At the HSE06 on r²SCAN geometries level, an O atom (bonded to 3 In and 1 Ga; 3.05 Å from the defect) at interstitial H (charge +1; as a hydroxyl; nearest metals Ga at 2.4 Å, Ga at 2.6 Å, Ga at 2.7 Å, In at 2.8 Å and In at 2.9 Å) in non-crystalline In-Ga oxide of metal composition In:Ga = 1:5 (remark: such values missed their lab check; a learned potential made the glass) shows a quadrupole coupling C_Q of ¹⁷O of 2.56 MHz.
According to HSE06 on r²SCAN geometries, an O atom (bonded to 3 In and 1 Zn; 3.68 Å from the defect) at interstitial H (charge +1; as a hydroxyl; nearest metals Zn at 2.3 Å, In at 2.4 Å, In at 2.6 Å, In at 2.7 Å and In at 3.5 Å) in amorphous InGaZnO_x (In/Ga/Zn molar ratio 3/2/1) (remark: such values missed their lab check; a learned potential made the glass) has a quadrupole coupling C_Q of ¹⁷O of 2.43 MHz.
According to r2SCAN meta-GGA, an O atom (bonded to 3 Ga at 1.86 to 1.91 Å) in amorphous Ga2O3 (defect-free, quenched sample 7) (remark: such values missed their lab check; a learned potential made the glass) has a quadrupole coupling C_Q of ¹⁷O of 7.47 MHz and a field-gradient asymmetry η of 0.06.
At the HSE06 on r²SCAN geometries level, an O atom (bonded to 3 In; to 4 In without the defect; 3.47 Å from the defect) at an O vacancy holding two H (charge +2; as one H on metal and a hydroxyl; the missing O was bonded to 2 In and 1 Ga; nearest metals Ga at 1.8 Å, In at 2.0 Å, In at 2.3 Å, In at 3.2 Å and In at 3.5 Å) in amorphous InGaZnO_x (In/Ga/Zn molar ratio 10/1/1) (remark: such values missed their lab check; a learned potential made the glass) shows a quadrupole coupling C_Q of ¹⁷O of 2.53 MHz.
According to r2SCAN meta-GGA, an O atom (bonded to 2 In and 1 Ga; 3.78 Å from the defect) at interstitial H (charge -1; as a hydroxyl; nearest metals Ga at 2.3 Å, Zn at 2.6 Å, Ga at 2.6 Å, In at 2.8 Å and Zn at 2.9 Å) in amorphous InGaZnO_x (In/Ga/Zn molar ratio 1/4/1) (remark: such values missed their lab check; a learned potential made the glass; metals trap two of the electrons, and in HSE06 such forms are almost never as stable as charge +1; includes a lasting rearrangement of the glass) has a quadrupole coupling C_Q of ¹⁷O of 4.73 MHz and a field-gradient asymmetry η of 0.57.
According to LAK on r²SCAN geometries, an O atom (bonded to 3 In and 1 Ga; 3.89 Å from the defect) at an O vacancy (charge 0; the missing O was bonded to 2 In and 1 Ga; nearest metals In at 1.7 Å, Ga at 1.9 Å, In at 2.4 Å, In at 3.4 Å and In at 3.4 Å) in amorphous In-Ga oxide (In:Ga = 2:1) (remark: such values missed their lab check; a learned potential made the glass; it may ionize in a larger cell) has a quadrupole coupling C_Q of ¹⁷O of -3.35 MHz.
According to HSE06 on r²SCAN geometries, an O atom (bonded to 3 Ga at 1.83 to 2.06 Å) in non-crystalline Ga-Zn oxide of metal composition Ga:Zn = 5:1 (undefected host, quenched structure no. 7) (remark: such values missed their lab check; a learned potential made the glass) has a quadrupole coupling C_Q of ¹⁷O of 5.09 MHz.
According to HSE06 on r²SCAN geometries, an O atom (bonded to 1 In and 2 Ga; 2.88 Å from the defect) at an O vacancy holding two H (charge 0; as two H on metals; the missing O was bonded to 2 Ga and 1 Zn; nearest metals Ga at 1.7 Å, Zn at 2.6 Å, Ga at 2.6 Å, Ga at 3.1 Å and Ga at 3.1 Å) in amorphous InGaZnO_x (In/Ga/Zn molar ratio 1/2/1) (remark: such values missed their lab check; a learned potential made the glass; includes a lasting rearrangement of the glass) has a quadrupole coupling C_Q of ¹⁷O of 5.47 MHz.